Calculations on a neutral missing sulfur atom (next to 1 S) in a sheet of As1 S2 (30-atom cell, S-rich) with hybrid DFT (HSE06) (remark: doubtful: it includes the strain energy of another functional's geometry) yield a formation enthalpy of 0.91 eV.